Calculated properties

According to r2SCAN+rVV10 shifted to the HSE06 gap, C12H10N2S2 [P21] has a refractive index at 589 nm in a direction 10° from the a axis of 1.88, an index of refraction along b at a wavelength of 589 nm of 1.89 and a n at 589 nm along the indicatrix axis 18° from the crystallographic c axis of 2.04.